Simulation summary

Calculations on SiCl2F2 adsorbed on CoSi(100) exposing both Co and Si atoms with rev-vdW-DF2 (remark: this method missed its lab check; an adsorbed state has a lower form, perhaps behind a barrier) yield an adsorption energy E_ads (negative = bound) of -0.51 eV and a formation energy relative to HF(g), SiH4(g), HCl(g) and H2(g) of -4.64 eV.
With harmonic transition-state theory on r²SCAN+rVV10//rev-vdW-DF2, we obtain for the reaction MoOCl4* + Si* → MoOCl3* + SiCl* on Si-terminated hexagonal MoSi2(10-11) (remark: the same calculation in rev-vdW-DF2 missed its lab check on barriers) a log10(k_f/s⁻¹) at 200 °C, per site at unit coverages of 2.4, a log10(k_f/s⁻¹) at 300 °C, per site at unit coverages of 4.4, a log10(k_f/s⁻¹) at 400 °C, per site at unit coverages of 5.7 and a base-10 logarithm of the per-site reverse rate constant in s⁻¹ at 300 °C and unit coverages of 0.4.